First-principles data

Crystal, Symmetry, System, experiment, Theory, Remark, Result
RuNi3, I4/mmm, -, -, r2SCAN meta-GGA, -, density of states within about 0.2 eV of the Fermi level 1.427 states/eV per atom; mean Fermi velocity 2.272 10⁵ m/s
Li3InAl2S6, I-4, -, -, r2SCAN meta-GGA, without LO-TO splitting, highest zone-center phonon 482 cm⁻¹
Y2AsTe, R-3m, on the lattice of Y2PTe, -, DFT (PBEsol), -, phonon-limited resistivity at 300 K 19.2 μΩ cm
ZnGa2O4, Cmcm, constrained to the ZnAl2O4 lattice, -, HSE06 hybrid DFT, -, calculated smallest direct gap 4.794 eV
TiNb3, Immm, -, -, DFT (PBEsol), -, lowest optical phonon at the zone centre (negative if imaginary) 113.6 cm⁻¹
LiBa2NbO6, Fm-3m, -, -, DFT (PBEsol), -, bulk modulus 86 GPa
SiBiSe3, P-31m, constrained to the SiBiTe3 lattice, -, LC-ωPBE, -, calculated smallest direct gap 5.388 eV
8H-SiC, P6_3mc, -, SiC (phase not stated): static permittivity 9.8 (approximate), r2SCAN meta-GGA, -, static dielectric constant 9.9
YAlF6, Fm-3m, -, -, r2SCAN meta-GGA, -, static dielectric constant 5.1
Ta3W5, Im-3m, -, -, PET-OMAD-S (machine-learned potential), -, longitudinal speed of sound in a polycrystal 4.396 km/s; transverse speed of sound in a polycrystal 2.100 km/s; elastic Debye temperature 277.3 K
SrGaH5, P2_1, -, -, HSE06 hybrid DFT, -, calculated band gap 3.87 eV
Ca3ZnO4, Cmmm, uniaxial [001] strain of -1.6%, -, HSE06 hybrid DFT, -, calculated band gap 4.62 eV
HgZn2SeTe2, P2, -, -, WC, -, density of states within about 0.4 eV of the Fermi level 0.059 states/eV per atom
La2PdSi, Amm2, -, -, r2SCAN meta-GGA, -, density 6.505 g/cm³; mean distance to the nearest neighbour 2.924 Å; lattice constant a 4.376 Å; lattice constant b 4.258 Å; lattice constant c 11.30 Å; mean distance from the Pd site to its 2 nearest neighbours 2.703 Å
ordered ZnSe0.5Te0.5, I-42d, -, -, r²SCAN+D3(BJ)+SOC, -, electron effective mass 0.12 electron masses
RbKSb2S4, C2, +0.8% biaxial strain in the (001) plane, -, PET-OMat-S+D3(BJ) (machine-learned potential), without LO-TO splitting, highest zone-center phonon 327 cm⁻¹
YCuSSe, P3m1, -, -, DFT (PBEsol), -, lowest optical phonon at the zone centre (negative if imaginary) 88.55 cm⁻¹; mean lattice thermal conductivity at 300 K 4.490 W/(m K); lattice thermal conductivity across the c axis at 300 K 5.032 W/(m K); lattice thermal conductivity along the c axis at 300 K 3.408 W/(m K); mean lattice thermal conductivity at 300 K with a single isotope of each element 4.514 W/(m K)
RbK2TeH, P4/mmm, -, -, MACE-MPA-0 (machine-learned potential), without LO-TO splitting, highest zone-center phonon 780 cm⁻¹
GeSi2, I-4m2, uniaxial [001] strain of +1.2%, -, GLLB-SC, -, calculated smallest direct gap 1.038 eV
W2IrPt, Cmmm, -, -, r2SCAN meta-GGA, -, density 20.81 g/cm³; mean distance to the nearest neighbour 2.734 Å; lattice constant a 5.468 Å; lattice constant b 8.056 Å; lattice constant c 2.735 Å; shortest distance from W to another atom 2.734 Å
AlB2-type TiB2, P6/mmm, +1.2% (10-10) biaxial strain, -, PET-MAD-S 1.6 (machine-learned potential), -, "energy relative to the unstrained cell 3.764 meV/atom; mean in-plane stress, positive in tension 5.855 GPa"
CaAg2Ga, R-3m, -, -, DFT (PBEsol), -, "resistivity times mean free path, ρλ (mean over directions) 11.59 10⁻¹⁶ Ω m²; resistivity times mean free path, ρλ (in the basal plane) 10.85 10⁻¹⁶ Ω m²; resistivity times mean free path, ρλ (along c) 13.42 10⁻¹⁶ Ω m²; Poisson's ratio (Hill average) 0.271; longitudinal speed of sound in a polycrystal 3.402 km/s; transverse speed of sound in a polycrystal 1.907 km/s"
Pt6CuSb, Fm-3m, -, -, SG4, -, longitudinal speed of sound in a polycrystal 4.260 km/s; transverse speed of sound in a polycrystal 1.914 km/s; elastic Debye temperature 259.6 K
Y2SiS, I4_1/amd, -, -, DFT (PBEsol), -, elastic constant C33 201.2 GPa; elastic constant C44 33.77 GPa; Poisson's ratio (Hill average) 0.238; longitudinal speed of sound in a polycrystal 5.853 km/s; transverse speed of sound in a polycrystal 3.432 km/s; elastic Debye temperature 402.8 K
Al4PAs2Sb, I-4, -, -, DFT (PBEsol), -, formation energy -0.36 eV per atom
TiSe, P-6m2, -, -, DFT (PBEsol), -, elastic constant C13 90.08 GPa; elastic constant C33 285.8 GPa; elastic constant C44 135.1 GPa; Poisson's ratio (Hill average) 0.216; longitudinal speed of sound in a polycrystal 6.263 km/s; transverse speed of sound in a polycrystal 3.768 km/s
ZnAlBO4, I-4, -1.6% biaxial strain in the (001) plane, -, PET-OMAD-S (machine-learned potential), -, "energy relative to the unstrained cell 2.761 meV/atom; mean in-plane stress, positive in tension -2.717 GPa"
YLaIrZn, F-43m, -, -, LAK, -, formation energy -0.61 eV per atom
Sr4SbCl5, Immm, -, -, r²SCAN+D3(BJ)-ATM, doubtful, hole mass (harmonic mean over directions) 0.588 m_e
CaWO4, I41/a, -, -, HISS, -, calculated band gap 6.49 eV
Sc3TiSn2N2, P3m1, -, -, MACE-MPA-0 (machine-learned potential), -, elastic constant C44 71.89 GPa; Poisson's ratio (Hill average) 0.228; longitudinal speed of sound in a polycrystal 6.011 km/s; transverse speed of sound in a polycrystal 3.570 km/s; elastic Debye temperature 462.7 K
BaPt4Ga, F-43m, -, -, optB86b-vdW, -, volume 19.3 Å³ per atom